Compound & Space group & System & Method & Result \\
\hline
Co2 Cr2 Nb1 Ta1 & Imm2 & - & PBEsol & volume 12.8 Å³/atom \\
HgCu5 & P-62m & - & TM & density of states within about 0.2 eV of the Fermi level 0.288 states/eV per atom \\
N4 Ti3 V1 & Cmmm & -2.25% biaxial (001) strain at constant perpendicular cell length & rSCAN & density of states within about 0.2 eV of the Fermi level 0.443 states/eV per atom \\
Ag1 Cu1 & P2_1/m & - & EAM (force field) & bulk modulus 128 GPa \\
Mg2 S1 Te3 Zn2 & R3m & - & DSH & calculated smallest direct gap 2.018 eV \\
FeAlSn & I4mm & +2.25% biaxial strain in the (001) plane & LDA & orbital moment of the most magnetic element 0.054 μB; energy relative to the unstrained cell 6.287 meV/atom; mean in-plane stress, positive in tension 3.248 GPa \\
Cu2 Fe3 Pt3 & Cmmm & - & r²SCAN & magnetic moment 1.33 μB/atom \\
WC-type niobium nitride & - & +3% shear, axes [11-20] and [1-100] & PBEsol+DMFT & largest lasting moment of a d shell in the paramagnet 0.000 μB; largest instantaneous moment of a d shell 1.568 μB; mass enhancement of the quasiparticles 1.069 \\